DFT results

compound  symmetry  case  theory  vacuum work function [eV]  lab value
ZrZnGe  Pnma, No. 62  (013) slab  r2SCAN  4.1  -
Sr2TaO4  I4/mmm, No. 139  (001) slab  r2SCAN  2.6  -
Li3Ta8Ru3Ir5Sn3Ge5  R3m, No. 160  (11-20) slab  r2SCAN  3.8  -
OsSi2P4  Cm, No. 8  (010) slab  r2SCAN  5.2  -
VN  P63/mmc  (10-12) surface  r2SCAN  3.8  VN (Fm-3m): work function = 3.56 eV
NbNi8  I4/mmm, No. 139  (301) slab  r2SCAN  4.9  -
FeCu2Al7  P4/mnc, No. 128  (101) slab, spin polarization neglected  r2SCAN  4.1  -
ScNi4As2  R-3m  (01-18) surface, no spin  r2SCAN  4.2  -
Ba2FeWO6  Fm-3m, No. 225  (100) slab  r2SCAN  1.3  -
Lu5Si3C  P6_3/mcm, No. 193  (0001) slab  r2SCAN  2.7  -
NbZnGaAl  Pmmm  (111) surface  r2SCAN  4.5  -
TaNb4S4  I4/m, No. 87  (310) slab  PBEsol  3.8  -